Relaxed structures from a DFT study of an ordered monolayer of the carboxylic acid C19H38O2 (R-COOH → RCOO* + H*, R = octadecyl, H* on a surface anion) on bare wurtzite ZnO(10-10)

They can include metastable forms, forms that only their symmetry keeps from distorting, and reference structures, such as a clean host or a free molecule. Many lattices were held, and may come from another functional. Learned potentials proposed many of the starting structures, and made any amorphous part.

A slab (38 C, 76 H, 28 O and 24 Zn atoms), relaxed in rev-vdW-DF2 with the first 24 atoms held:
166
Lattice="9.677 0 0 0 5.1962 0 0 0 54" pbc="T T F"
O 1.611 1.972 1
O 4.837 1.972 1
O 8.062 1.972 1
Zn 1.607 0.163 1.344
Zn 4.833 0.163 1.344
Zn 8.059 0.163 1.344
Zn 3.224 2.578 1.815
Zn 6.45 2.578 1.815
Zn 9.676 2.578 1.815
O 3.22 4.541 1.964
O 6.446 4.541 1.964
O 9.671 4.541 1.964
O 0.003 1.941 3.765
O 3.228 1.941 3.765
O 6.454 1.941 3.765
Zn -0.001 5.179 3.878
Zn 3.225 5.179 3.878
Zn 6.45 5.179 3.878
Zn 1.616 2.556 4.675
Zn 4.841 2.556 4.675
Zn 8.067 2.556 4.675
O 1.612 4.53 4.758
O 4.838 4.53 4.758
O 8.064 4.53 4.758
O 4.857 1.949 6.595
O 8.072 1.939 6.584
O 1.596 1.955 6.611
Zn 4.847 5.161 6.647
Zn 8.067 5.158 6.642
Zn 1.603 5.167 6.65
Zn 6.474 2.537 7.604
Zn 9.651 2.523 7.611
Zn 3.239 2.56 7.559
O 3.216 4.548 7.583
O 6.467 4.528 7.587
O 9.671 4.52 7.629
O 6.529 1.926 9.476
O 9.615 1.923 9.523
O 3.256 1.961 9.455
Zn 3.358 5.182 9.464
Zn 6.375 5.152 9.468
Zn 9.619 5.155 9.472
Zn 1.629 2.513 10.391
Zn 4.898 2.606 10.44
O 1.627 4.513 10.388
O 4.852 4.519 10.426
O 8.044 4.42 10.487
Zn 8.041 2.397 10.739
H 7.874 4.898 11.346
H 1.678 4.971 11.267
O 1.649 1.454 12.066
O 7.134 1.072 12.178
O 5.04 1.914 12.297
O 9.422 2.579 12.454
C 5.932 1.073 12.64
C 0.569 1.661 12.75
H 4.844 4.537 13.08
H 1.778 4.387 13.396
C 5.509 0.02 13.648
H 9.116 0.108 13.588
H 7.196 3.849 13.594
C 0.313 0.713 13.89
C 6.614 4.423 14.34
C 1.478 5 14.266
H 4.861 0.525 14.386
H 2.362 0.41 14.528
H 9.646 1.304 14.756
H 7.325 5.12 14.819
H 5.344 2.771 14.943
H 2.612 2.573 14.996
H 0.239 3.46 15.117
H 7.74 2.096 15.287
C 6.079 3.458 15.403
C 1.108 4.073 15.417
C 2.256 3.172 15.858
C 7.2 2.66 16.072
H 3.116 3.798 16.162
H 5.522 4.029 16.173
H 0.769 4.673 16.284
H 7.94 3.363 16.5
H 3.427 0.79 16.688
H 1.024 1.607 16.703
H 6.01 0.979 16.754
H 8.441 0.36 17.007
C 1.866 2.253 17.011
C 6.746 1.694 17.167
C 3.011 1.388 17.523
C 7.909 0.924 17.799
H 1.477 2.866 17.848
H 3.837 2.039 17.866
H 6.209 2.256 17.957
H 8.647 1.643 18.203
H 1.783 4.986 18.307
H 4.201 4.233 18.386
H 6.752 4.431 18.506
C 2.593 0.457 18.657
H 9.19 3.824 18.721
C 7.491 5.151 18.906
C 3.742 4.817 19.209
H 2.153 1.055 19.478
C 8.664 4.384 19.519
H 4.539 0.291 19.581
H 6.964 0.515 19.704
H 2.526 3.188 19.946
H 9.405 5.102 19.921
H 4.95 2.478 20.085
H 7.505 2.697 20.224
C 3.312 3.868 20.324
H 0.261 2.077 20.44
C 8.247 3.413 20.625
C 4.464 3.051 20.899
H 2.837 4.451 21.138
C 9.416 2.64 21.238
H 5.241 3.735 21.29
H 7.721 3.973 21.424
H 3.261 1.4 21.608
H 0.484 3.353 21.64
H 5.687 0.718 21.797
H 8.246 0.96 21.942
C 4.029 2.092 22.003
H 0.999 0.329 22.168
C 8.991 1.673 22.344
C 5.181 1.29 22.601
H 3.528 2.664 22.809
C 0.475 0.895 22.963
H 5.945 1.983 23.001
H 8.465 2.237 23.141
H 3.972 4.835 23.297
H 1.221 1.603 23.369
H 6.386 4.142 23.525
C 4.734 0.332 23.701
H 8.966 4.419 23.657
H 1.71 3.766 23.911
C 0.035 5.127 24.065
C 5.877 4.726 24.318
H 4.222 0.907 24.499
H 6.642 0.223 24.717
C 1.184 4.343 24.698
H 9.183 0.499 24.856
H 4.646 3.096 25.025
H 1.934 5.048 25.104
H 7.045 2.372 25.282
H 9.648 2.693 25.394
C 5.413 3.785 25.427
H 2.375 2.001 25.675
C 0.724 3.394 25.804
C 6.54 2.975 26.063
H 4.902 4.374 26.214
C 1.856 2.597 26.451
H 7.312 3.661 26.459
H 0.197 3.974 26.587
H 5.287 1.37 26.778
H 2.615 3.292 26.855
H 7.718 0.647 27.067
H 0.62 0.973 27.155
C 6.057 2.053 27.181
H 3.05 0.277 27.485
C 1.373 1.669 27.566
C 7.183 1.246 27.823
H 5.547 2.661 27.953
C 2.5 0.878 28.228
H 7.923 1.909 28.3
H 0.844 2.27 28.33
H 6.804 0.553 28.592
H 3.228 1.55 28.712
H 2.114 0.188 28.996

A slab (38 C, 76 H, 28 O and 24 Zn atoms), relaxed in rev-vdW-DF2 with the first 24 atoms held:
166
Lattice="-6.4513 5.1962 0 -3.2257 -5.1962 0 0 0 54" pbc="T T F"
O -4.84 -3.225 1
O -8.066 1.972 1
O -4.84 1.972 1
Zn -8.07 0.163 1.344
Zn -4.844 0.163 1.344
Zn -1.618 0.163 1.344
Zn -3.227 -2.618 1.815
Zn -6.453 2.578 1.815
Zn -3.227 2.578 1.815
O -6.457 -0.655 1.964
O -3.231 -0.655 1.964
O -6.457 4.541 1.964
O -3.223 -3.256 3.765
O -6.449 1.941 3.765
O -3.223 1.941 3.765
Zn -6.452 -0.017 3.878
Zn -3.227 -0.017 3.878
Zn -6.452 5.179 3.878
Zn -4.836 -2.64 4.675
Zn -8.061 2.556 4.675
Zn -4.836 2.556 4.675
O -8.065 -0.666 4.758
O -4.839 -0.666 4.758
O -1.613 -0.666 4.758
O -4.834 -3.244 6.593
Zn -8.079 -0.032 6.644
Zn -4.841 -0.031 6.647
Zn -1.603 -0.033 6.646
O -8.05 1.946 6.588
O -4.859 1.952 6.61
Zn -3.206 -2.648 7.578
O -6.463 -0.664 7.602
O -3.228 -0.652 7.59
Zn -6.472 2.544 7.628
Zn -3.231 2.536 7.567
O -6.445 4.528 7.609
O -3.183 -3.305 9.431
Zn -6.483 0.023 9.427
Zn -0.109 -0.085 9.506
Zn -3.09 -0.046 9.477
O -6.494 1.964 9.547
O -3.212 1.958 9.477
O -4.841 -0.673 10.327
Zn -4.788 -2.682 10.375
O -8.043 -0.71 10.46
O -1.622 -0.721 10.498
Zn -4.834 2.481 10.522
Zn -1.663 -2.638 10.669
H -4.737 -0.234 11.22
H -8.199 -0.261 11.333
O -4.57 1.245 12.103
O -8.843 1.275 12.159
O -4.408 -2.912 12.291
O -6.323 2.545 12.544
C -3.573 -3.812 12.654
C -5.628 1.53 12.812
H -1.319 -0.402 13.047
H -6.648 -0.212 13.351
C -0.847 0.386 13.669
H -4.191 -0.629 13.847
C -6.021 0.537 13.878
H -8.724 -0.751 14.025
H -1.669 0.869 14.223
C -4.882 -0.196 14.591
H -6.698 1.033 14.589
C -6.283 4.948 14.612
H -5.965 -2.039 14.856
H -7.491 3.19 14.893
H -9.012 0.532 15.22
H -4.293 0.525 15.19
C -5.438 -1.299 15.492
C -6.955 3.922 15.527
H -3.623 -2.476 15.682
H -5.195 2.699 15.814
H -1.276 -0.776 16.144
H -6.207 -0.872 16.164
C -4.39 -2.02 16.339
C -5.97 3.188 16.436
H -2.306 1.358 16.606
H -7.19 1.419 16.71
H -3.851 -1.282 16.967
H -5.429 3.922 17.066
C -5.012 -3.09 17.238
C -6.634 2.145 17.335
H -3.229 -4.286 17.546
H -4.871 0.912 17.591
H -5.804 -2.624 17.857
H -7.398 2.636 17.968
C -4.02 -3.807 18.154
C -5.646 1.389 18.223
H -1.986 -0.4 18.408
H -6.843 -0.398 18.455
H -3.503 -3.061 18.789
H -5.105 2.112 18.867
C -1.46 0.34 19.045
C -6.308 0.328 19.1
H -4.543 -0.898 19.369
H -6.145 4.323 19.363
H -7.088 0.802 19.728
H -2.249 0.823 19.653
C -5.324 -0.425 19.995
C -0.488 -0.395 19.968
H -6.516 -2.217 20.218
H -1.688 -2.181 20.197
H -3.196 -4.855 20.615
H -4.792 0.3 20.644
C -1.165 -1.449 20.844
C -5.992 -1.487 20.867
H -4.227 -2.708 21.167
H -5.854 2.527 21.157
H -6.781 -1.013 21.483
H -1.956 -0.969 21.453
C -5.018 -2.233 21.78
C -6.649 3.003 21.764
H -7.848 1.213 21.975
H -2.988 1.173 21.996
H -4.496 -1.503 22.431
H -6.132 3.732 22.419
C -7.331 1.943 22.63
C -2.47 1.905 22.648
H -5.571 0.721 22.949
H -3.935 -4.512 22.971
H -8.127 2.419 23.235
H -3.266 2.382 23.254
C -6.369 1.195 23.553
C -1.507 1.161 23.574
H -7.567 -0.596 23.752
H -2.707 -0.627 23.781
H -4.218 -3.304 24.229
H -5.855 1.923 24.212
C -7.056 0.134 24.412
C -2.195 0.105 24.438
H -5.3 -1.091 24.744
H -6.892 4.077 24.78
H -7.857 0.608 25.012
H -2.997 0.584 25.034
C -6.1 -0.614 25.342
C -1.242 -0.638 25.374
H -4.075 2.794 25.539
H -2.448 -2.422 25.574
H -5.589 0.116 26.002
H -0.732 0.094 26.031
C -6.794 -1.671 26.201
C -1.941 -1.691 26.234
H -5.047 -2.902 26.554
H -6.65 2.269 26.593
H -7.6 -1.193 26.791
H -2.746 -1.209 26.822
C -5.85 -2.417 27.143
C -7.451 2.759 27.18
H -3.835 1.001 27.332
H -8.675 0.991 27.373
H -5.34 -1.689 27.806
H -6.939 3.487 27.841
C -8.165 1.714 28.038
C -3.333 1.729 27.998
H -6.424 0.456 28.423
H -1.583 0.487 28.396
H -2.515 -2.989 28.619
H -4.142 2.217 28.575
C -2.393 0.991 28.95
C -7.226 0.966 28.983
H -2.926 0.225 29.536
H -7.762 0.204 29.571
H -5.147 -3.506 29.66
H -6.744 1.659 29.692

A slab (19 C, 38 H, 18 O and 16 Zn atoms), relaxed in rev-vdW-DF2 with the first 16 atoms held:
91
Lattice="6.4513 0 0 0 5.1962 0 0 0 54" pbc="T T F"
O 1.611 1.972 1
O 4.837 1.972 1
Zn 1.607 0.163 1.344
Zn 4.833 0.163 1.344
Zn 3.224 2.578 1.815
Zn 6.45 2.578 1.815
O 3.22 4.541 1.964
O 6.446 4.541 1.964
O 0.003 1.941 3.765
O 3.228 1.941 3.765
Zn 3.225 5.179 3.878
Zn 6.45 5.179 3.878
Zn 1.616 2.556 4.675
Zn 4.841 2.556 4.675
O 1.612 4.53 4.758
O 4.838 4.53 4.758
O 1.585 1.946 6.591
O 4.869 1.943 6.602
Zn 1.592 5.163 6.646
Zn 4.856 5.153 6.652
Zn 3.222 2.54 7.524
Zn 0.007 2.541 7.639
O 0.009 4.534 7.64
O 3.214 4.526 7.56
O 3.211 1.911 9.393
Zn 3.298 5.132 9.436
Zn 6.355 5.146 9.535
O 0.017 1.936 9.573
Zn 4.786 2.61 10.418
O 4.802 4.523 10.444
Zn 1.674 2.441 10.511
O 1.608 4.444 10.454
H 1.67 4.935 11.314
O 2.125 1.32 12.134
O 4.28 1.998 12.267
C 3.341 1.215 12.585
H 5.562 4.751 12.843
H 3.127 4.375 13.175
C 3.617 0.091 13.562
C 5.102 5.036 13.807
H 5.588 0.783 14.112
H 0.852 3.366 14.091
H 3.086 0.33 14.504
H 4.874 3.015 14.547
C 5.367 3.955 14.853
C 0.409 3.702 15.05
H 0.908 4.661 15.297
H 2.74 2.298 15.443
H 4.912 4.245 15.821
H 0.303 1.694 15.851
C 0.728 2.676 16.136
C 2.224 2.524 16.396
H 4.574 1.083 16.727
H 2.638 3.495 16.729
H 2.15 0.477 17.092
H 0.221 2.96 17.079
C 2.561 1.449 17.427
C 4.059 1.304 17.682
H 4.468 2.275 18.02
H 6.399 5.016 17.988
H 2.046 1.676 18.38
H 3.976 4.452 18.375
C 4.4 0.224 18.707
C 5.898 0.061 18.945
H 6.325 1.03 19.269
H 1.777 3.743 19.278
H 3.898 0.454 19.666
H 5.795 3.219 19.66
C 6.229 4.185 19.981
C 1.274 4.008 20.228
H 1.712 4.977 20.539
H 3.584 2.455 20.627
H 5.728 4.432 20.938
H 1.143 1.982 20.979
C 1.583 2.951 21.287
C 3.074 2.764 21.56
H 3.521 3.738 21.837
H 5.345 1.215 21.995
H 1.071 3.22 22.231
H 2.882 0.777 22.391
C 3.354 1.743 22.661
C 4.839 1.515 22.934
H 5.31 2.471 23.235
H 0.679 5.168 23.378
H 2.856 2.069 23.595
H 4.644 4.7 23.699
C 5.1 0.462 24.011
C 0.136 0.259 24.294
H 0.598 1.187 24.669
H 4.579 0.756 24.94
H 0.307 4.668 25.046

A slab (19 C, 38 H, 18 O and 16 Zn atoms), relaxed in rev-vdW-DF2 with the first 16 atoms held:
91
Lattice="-3.2257 5.1962 0 -3.2257 -5.1962 0 0 0 54" pbc="T T F"
O -4.84 1.972 1
O -1.615 1.972 1
Zn -4.844 0.163 1.344
Zn -1.618 0.163 1.344
Zn -3.227 -2.618 1.815
Zn -3.227 2.578 1.815
O -3.231 -0.655 1.964
O -3.231 4.541 1.964
O -3.223 -3.255 3.765
O -3.223 1.941 3.765
Zn -3.227 -0.017 3.878
Zn -3.227 5.179 3.878
Zn -4.836 2.556 4.675
Zn -1.61 2.556 4.675
O -4.839 -0.666 4.758
O -1.613 -0.666 4.758
Zn -4.846 -0.038 6.647
O -4.825 1.945 6.597
O -1.622 1.949 6.593
Zn -1.612 -0.033 6.652
Zn -3.227 -2.625 7.539
O -3.225 -0.634 7.616
Zn -3.22 2.521 7.617
O -3.234 4.509 7.587
O -3.223 -3.274 9.398
Zn -6.358 -0.056 9.458
Zn -3.342 -0.041 9.514
O -3.217 1.946 9.558
O -1.617 -0.67 10.391
Zn -4.876 2.516 10.417
Zn -4.773 -2.612 10.497
O -4.864 -0.7 10.482
H -1.582 -0.217 11.273
O -1.1 1.388 12.098
O -2.19 -3.081 12.281
C -3.131 -3.884 12.582
H -4.052 -0.182 12.945
H -3.272 4.463 13.143
C -6.073 0.197 13.565
C -4.592 0.024 13.887
H -2.265 -1.426 14.314
H -4.189 0.977 14.272
H -3.442 -4.8 14.477
H -4.684 -2.057 14.493
C -4.319 -1.091 14.895
C -2.833 -1.202 15.237
H -2.472 -0.216 15.592
H -3.688 2.638 15.697
H -4.897 -0.908 15.822
H -2.88 -3.247 15.951
C -2.518 -2.258 16.295
C -4.256 2.841 16.625
H -3.899 3.825 16.99
H -1.874 1.469 17.067
H -3.087 -2.038 17.219
H -4.289 0.785 17.298
C -3.931 1.768 17.663
C -2.444 1.673 17.994
H -3.287 -4.9 18.442
H -2.085 2.656 18.357
H -4.502 1.969 18.591
H -2.479 -0.382 18.669
C -2.121 0.601 19.033
C -0.634 0.503 19.367
H -3.5 -3.71 19.73
H -4.708 -0.887 19.825
H -2.692 0.804 19.96
H -3.907 3.646 20.048
C -3.543 4.628 20.41
C -5.282 -0.673 20.747
H -4.919 0.309 21.108
H -2.913 -2.092 21.244
H -0.888 -0.359 21.335
H -2.113 2.472 21.435
C -4.977 -1.741 21.797
C -3.496 -1.849 22.154
H -3.127 -0.861 22.491
H -4.377 1.944 22.68
H -2.334 3.668 22.714
H -3.598 -3.876 22.896
C -3.213 -2.893 23.234
C -4.961 2.165 23.595
H -1.355 -2.059 23.969
H -3.79 -2.639 24.144
H -2.611 0.712 24.104
H -5.077 0.114 24.258
C -4.695 1.079 24.639
C -3.216 0.941 24.997
H -2.823 1.877 25.428
H -5.282 1.3 25.55
H -3.048 0.136 25.731

A slab (19 C, 38 H, 18 O and 16 Zn atoms), relaxed in rev-vdW-DF2 with the first 16 atoms held:
91
Lattice="6.4513 0 0 0 5.1962 0 0 0 54" pbc="T T F"
O 1.611 1.972 1
O 4.837 1.972 1
Zn 1.607 0.163 1.344
Zn 4.833 0.163 1.344
Zn 3.224 2.578 1.815
Zn 6.45 2.578 1.815
O 3.22 4.541 1.964
O 6.446 4.541 1.964
O 0.003 1.941 3.765
O 3.228 1.941 3.765
Zn 3.225 5.179 3.878
Zn 6.45 5.179 3.878
Zn 1.616 2.556 4.675
Zn 4.841 2.556 4.675
O 1.612 4.53 4.758
O 4.838 4.53 4.758
O 1.586 1.943 6.603
O 4.87 1.947 6.591
Zn 4.861 5.165 6.645
Zn 1.598 5.154 6.652
Zn 3.232 2.54 7.524
Zn 6.447 2.542 7.638
O 3.24 4.526 7.56
O 6.444 4.534 7.639
O 3.245 1.912 9.393
Zn 3.157 5.133 9.434
Zn 0.098 5.147 9.532
O 6.437 1.937 9.572
Zn 1.669 2.612 10.414
O 1.652 4.525 10.439
Zn 4.782 2.441 10.512
O 4.846 4.444 10.452
H 4.784 4.937 11.313
O 4.333 1.316 12.134
O 2.181 2.003 12.261
C 3.114 1.212 12.577
H 0.878 4.764 12.804
H 3.306 4.363 13.143
C 2.823 0.079 13.539
C 1.334 5.035 13.773
H 5.572 3.375 14.025
H 0.855 0.783 14.086
H 3.352 0.301 14.486
H 1.543 3.006 14.494
C 1.055 3.946 14.806
C 6.01 3.701 14.99
H 5.515 4.661 15.241
H 3.672 2.302 15.36
H 6.105 1.688 15.776
H 1.503 4.223 15.78
C 5.681 2.668 16.066
C 4.184 2.519 16.317
H 1.829 1.072 16.629
H 3.77 3.488 16.656
H 4.252 0.466 16.997
H 6.184 2.944 17.014
C 3.84 1.436 17.338
C 2.341 1.29 17.586
H 1.93 2.261 17.926
H 6.448 5.014 17.888
H 4.352 1.655 18.295
H 2.418 4.436 18.271
C 1.999 0.208 18.607
C 0.499 0.052 18.846
H 0.078 1.022 19.175
H 4.618 3.741 19.163
H 2.502 0.433 19.567
H 0.596 3.206 19.553
C 0.164 4.173 19.877
C 5.117 4 20.117
H 4.681 4.969 20.428
H 2.799 2.455 20.492
H 0.662 4.413 20.836
H 5.238 1.971 20.859
C 4.799 2.939 21.169
C 3.305 2.755 21.431
H 2.86 3.729 21.712
H 1.018 1.218 21.86
H 5.305 3.203 22.118
H 3.479 0.76 22.248
C 3.015 1.728 22.524
C 1.528 1.51 22.798
H 1.064 2.468 23.105
H 5.68 5.177 23.246
H 3.516 2.043 23.46
H 1.711 4.69 23.551
C 1.264 0.453 23.871
C 6.228 0.257 24.162
H 5.774 1.186 24.546
H 1.793 0.738 24.8
H 6.057 4.662 24.908
